Simulation summary

LuAlBr2Cl4 [#1]; PET-OMat-S+D3(BJ) (machine-learned potential); formation energy: -2.05 eV/atom
TaVPt6 [#65], +0.8% isotropic strain within the (001) plane; r2SCAN+D3(BJ); atomic volume: 15.1 A^3/atom